{"compound": "NaLi2Sb", "space_group": "#119", "method": "DFT-r2SCAN", "remark": "without LO-TO splitting", "top zone-centre optical mode [cm⁻¹]": 357}
{"compound": "LiAlSiS4", "space_group": "P222", "method": "DFT-r2SCAN", "volume per atom [Å³/atom]": 20.9}
{"compound": "NaOH·2H2O", "space_group": "#8", "method": "r2SCAN+rVV10", "static dielectric constant ε_0": 7.8}
{"compound": "LuCdIn2", "space_group": "#123", "method": "DFT-PBEsol", "ρ_ph(300 K) along the most conductive axis [uOhm cm]": 9.41, "electrical resistivity anisotropy ratio (max/min)": 1.07, "electron-phonon resistivity at 77 K in the Ziman approximation [uOhm cm]": 2.02, "relative temperature coefficient of the electron-phonon resistivity, d(ln ρ)/dT, at 300 K [% per K]": 0.345, "electron momentum relaxation time at 300 K (Drude model) [fs]": 15.9, "DFT-PBEsol intraband plasma frequency [eV]": 5.58}
{"compound": "ZnCl2 (zinc(II) chloride)", "space_group": "#166", "method": "r2SCAN+rVV10", "exfoliation energy (E_exf) [meV Å⁻²]": 13.0}
{"compound": "Zr5Ti3Ge4O24", "space_group": "C2", "method": "r2SCAN, static, by perturbation theory", "static powder d_eff [pm/V]": 3.60, "maximum static SHG coefficient for parallel polarizations [pm/V]": 5.44}
{"compound": "Rb2AuBrF8", "space_group": "#71", "method": "r2SCAN+rVV10", "highest value of the Brillouin figure n⁷p²/(ρv) [10⁻⁹ m² s/kg]": 175, "pressure coefficient of the mean refractive index [10⁻³ per GPa]": 17.98, "max. AOFM for longitudinal acoustic waves [10⁻¹⁵ s³/kg]": 13.47}
{"compound": "KNaO", "space_group": "#129", "method": "G0W0@r2SCAN", "theoretical spin-orbit-corrected G0W0 minimum direct gap [eV]": 4.91, "theoretical G₀W₀+SOC gap difference E_g(direct) − E_g(fundamental) [eV]": 0.11}
{"compound": "ScCoP", "space_group": "#62", "method": "r2SCAN, from the Fermi surface", "average Drude plasma frequency [eV]": 1.68}
{"compound": "Ga2O3", "space_group": "P-3m1", "method": "DFT-HSE06", "ΔE_f [eV per atom]": -1.78, "observed": "Ga2O3 (C2/m): formation enthalpy -1080 kJ/mol (298 K)"}
{"compound": "RhAsS", "space_group": "Pmn21", "method": "DFT-HSE06", "theoretical min. direct gap [eV]": 1.78}
{"compound": "zinc-blende SnSi", "method": "an independent-particle absorption spectrum (r2SCAN+rVV10, shifted to G0W0's gap)", "birefringence at a wavelength of 1064 nm": 0.000, "optical constant n at 1064 nm": 3.93, "theoretical energy of the absorption threshold above the fundamental gap [eV]": 0.33}